First-principles data

Ba2La2O2SeS2 in C2/m
functional: TM
energy of mixing from Ba2La2O2S3 and Ba2La2O2Se3 in the C2/m structure: 19.95 meV/atom